Formula & Symmetry & Functional & Vacuum work function [eV] \\
\hline
Pt$_5$ScSi(001) surface & P4/mmm, no. 123 & r2SCAN & 5.13 \\